Calculated properties

Q: What does optB88-vdW//r²SCAN+rVV10 give for (cyclopentadienyl)tris(dimethylamido)hafnium adsorbed on a full inhibitor layer of butyltrihydroxysilane (bound by Si(nBu)(OH)3 → SiC4H11O3* + ½ H2; 5.4 per nm²), less one molecule per cell, on pristine Cu(111) (1.48 nm² cell) (remark: not checked against measurements; the reference layer relaxed to a lower form)?
A: The molecular adsorption energy (negative if bound) is -0.78 eV.

Q: What does r²SCAN+rVV10 give for MoO2Cl2 adsorbed on a full inhibitor layer of bis(dimethylamino)dimethylsilane (bound by SiMe2(NMe2)2 → SiC4H12N* + C2H6N*; 1.3 per nm²) on bare cubic TaN(100), distorted (1.54 nm² cell) (remark: not checked against measurements; includes a rearrangement of the surface; its electronic state is in doubt; the ideal slab's distortion is peculiar to this cell)?
A: The molecular adsorption energy (negative if bound) is -5.42 eV.

Q: What does optB88-vdW//r²SCAN+rVV10 give for MoCl5 adsorbed on a full inhibitor layer of butanethiol (bound by BuSH → C4H9S* + ½ H2; 5.3 per nm²) on W(110), with half a layer of O in threefold hollows (2×1) (1.70 nm² cell) (remark: not checked against measurements; the adsorbed precursor is ionized, so this holds only at about one per cell)?
A: The molecular adsorption energy (negative if bound) is -1.37 eV.

Q: What does rev-vdW-DF2//r²SCAN+rVV10 give for tetraisopropoxohafnium adsorbed on TiN(111) covered by a complete O layer continuing the N sublattice, with H on one third of the O atoms (1.62 nm² cell) (remark: not checked against measurements)?
A: The molecular adsorption energy (negative if bound) is -2.53 eV.

Task: estimate the rev-vdW-DF2//r²SCAN+rVV10 result for dicarbonyl(cyclopentadienyl)cobalt adsorbed on a full inhibitor layer of acetic acid (bound by AcOH + OH* → C2H3O2* + H2O; 0.7 per nm²) on methylated amorphous SiO$_{2}$ with 2.8 Si-CH$_{3}$/nm² and 1.4 OH/nm² (model of SiOCH) (1.45 nm² cell) (remark: not checked against measurements; one patch of a glass that a learned potential made; the slab may have a lower form).
Answer: molecular adsorption energy (negative if bound) -0.59 eV

Q: What does rev-vdW-DF2//r²SCAN+rVV10 give for MoO2Cl2 adsorbed on a full inhibitor layer of butanethiol (bound by BuSH → C4H9S* + ½ H2; 7.0 per nm²), less one molecule per cell, on pristine Rh(111) (0.99 nm² cell) (remark: not checked against measurements; its electronic state is in doubt; r2SCAN+rVV10's magnetism here may be an artefact; the reference layer relaxed to a lower form)?
A: The molecular adsorption energy (negative if bound) is -0.62 eV.

Q: What does RPBE//r²SCAN+rVV10 give for bis(cyclopentadienyl)ruthenium adsorbed on disordered RuO$_{2}$ layer on Ru(0001), with 3.8 OH per nm² (a model of ruthenium's native oxide) (1.57 nm² cell) (remark: not checked against measurements; its electronic state is in doubt; one patch of a glass that a learned potential made)?
A: The molecular adsorption energy (negative if bound) is 0.41 eV.

Task: estimate the HSE06-D3(BJ)//r²SCAN+rVV10 result for tetrakis(dimethylamido)hafnium adsorbed on a full inhibitor layer of (dimethylamino)trimethylsilane (bound by SiMe3(NMe2) + H* → SiC3H9* + C2H7N; 2.8 per nm²) on hydroxylated wurtzite ZnO(0001) (5.6 bridging OH/nm²) (1.44 nm² cell) (remark: not checked against measurements; the polar slab has an unscreened field).
Answer: molecular adsorption energy (negative if bound) -0.61 eV

Task: estimate the optB88-vdW//r²SCAN+rVV10 result for GaCl3 adsorbed on a full inhibitor layer of aniline (bound by aniline + OH* → C6H6N* + H2O; 4.2 per nm²) on amorphous HfO2 with 6.7 OH per nm² (1.19 nm² cell) (remark: not checked against measurements; one patch of a glass that a learned potential made).
Answer: molecular adsorption energy (negative if bound) -1.08 eV

Task: estimate the optB88-vdW//r²SCAN+rVV10 result for (2,4-dimethylpentadienyl)(ethylcyclopentadienyl)ruthenium adsorbed on a full inhibitor layer of ethanol (bound by EtOH → C2H5O* + ½ H2; 5.7 per nm²), less one molecule per cell, on pristine Ru(0001) (1.57 nm² cell) (remark: not checked against measurements).
Answer: molecular adsorption energy (negative if bound) -0.78 eV

Task: estimate the r²SCAN+rVV10 result for tricarbonyl(trimethylenemethane)ruthenium adsorbed on a full inhibitor layer of (dimethylamino)trimethylsilane (bound by SiMe3(NMe2) → SiC5H14N* + H*; 2.7 per nm²), less one molecule per cell, on clean CoSi$_{2}$(111) surface with Si-Co-Si trilayer termination (1.10 nm² cell) (remark: not checked against measurements).
Answer: molecular adsorption energy (negative if bound) -0.70 eV

Q: What does HSE06-D3(BJ)//r²SCAN+rVV10 give for H2 adsorbed on amorphous MoO$_{3}$ (OH coverage 4.1 nm⁻²) as native molybdenum oxide, functionalized via O-H* + MoF$_{6}$ → O-MoF$_{5}$* + HF (1.46 nm² cell) (remark: not checked against measurements; one patch of a glass that a learned potential made; the precursor's own reaction is doubtful)?
A: The molecular adsorption energy (negative if bound) is -0.08 eV.

Task: estimate the optB88-vdW//r²SCAN+rVV10 result for tetrakis(dimethylamido)hafnium adsorbed on a full inhibitor layer of butanethiol (bound by BuSH + OH* → C4H9S* + H2O; 5.8 per nm²) on hexagonal-phase La$_{2}$O$_{3}$(0001) hydroxylated to 10.0 OH groups/nm² (1.20 nm² cell) (remark: not checked against measurements; the slab has a lower form; the surface has many forms, and lower ones may exist).
Answer: molecular adsorption energy (negative if bound) -0.86 eV

Task: estimate the HSE06-D3(BJ)//r²SCAN+rVV10 result for MoCl5 adsorbed on a full inhibitor layer of phenylphosphonic acid (bound by PhPO3H2 + OH* → PC6H6O3* + H2O; 3.6 per nm²) on a-Al$_{2}$O$_{3}$ (7.2 OH/nm²) (1.11 nm² cell) (remark: not checked against measurements; includes a rearrangement of the surface; one patch of a glass that a learned potential made; the slab has a lower form).
Answer: molecular adsorption energy (negative if bound) -1.11 eV

Task: estimate the optB88-vdW//r²SCAN+rVV10 result for tetrakis(dimethylamido)hafnium adsorbed on a full inhibitor layer of pinacolborane (bound by HBpin + H* → BC6H12O2* + H2; 1.7 per nm²) on amorphous Si$_{3}$N$_{4}$ with 4.3×10¹⁴ cm⁻² NH$_{2}$ and 4.3×10¹⁴ cm⁻² NH (1.16 nm² cell) (remark: not checked against measurements; one patch of a glass that a learned potential made; the slab has a lower form).
Answer: molecular adsorption energy (negative if bound) -1.18 eV

Task: estimate the RPBE//r²SCAN+rVV10 result for H2O adsorbed on a full inhibitor layer of butanethiol (bound by BuSH → C4H9S* + H*; 5.1 per nm²) on clean C54-TiSi$_{2}$(001) (1.57 nm² cell) (remark: r2SCAN+rVV10 missed its lab check on layers' densities and losses; the slab has a lower form).
Answer: molecular adsorption energy (negative if bound) 0.28 eV

Q: What does r²SCAN+rVV10 give for bis(ethylcyclopentadienyl)ruthenium adsorbed on a full inhibitor layer of butanethiol (bound by BuSH → C4H9S* + H*; 2.5 per nm²), less one molecule per cell, on bare TiC(100) (1.21 nm² cell) (remark: not checked against measurements)?
A: The molecular adsorption energy (negative if bound) is -1.23 eV.

Q: What does rev-vdW-DF2//r²SCAN+rVV10 give for MoO2Cl2 adsorbed on a full inhibitor layer of butanethiol (bound by BuSH → C4H9S* + ½ H2; 5.0 per nm²) on Mo(110) + (2×1)-O(3-fold hollow) at θ = 1/2 (1.82 nm² cell) (remark: not checked against measurements)?
A: The molecular adsorption energy (negative if bound) is -0.58 eV.

Q: What does r²SCAN+rVV10 give for tetrakis(dimethylamido)hafnium adsorbed on a full inhibitor layer of 3-hexyne (bound by hexyne + H* → C6H11*; 2.7 per nm²), less one molecule per cell, on amorphous WO3 with 4.1 OH per nm² (a model of tungsten's native oxide) (1.46 nm² cell) (remark: not checked against measurements; one patch of a glass that a learned potential made)?
A: The molecular adsorption energy (negative if bound) is -0.96 eV.

Q: What does rev-vdW-DF2//r²SCAN+rVV10 give for (tert-butyl)phosphine adsorbed on clean p(2×2)-reconstructed Ge(100) surface with asymmetric dimers (1.28 nm² cell) (remark: this method missed its lab check on desorption)?
A: The molecular adsorption energy (negative if bound) is -1.26 eV.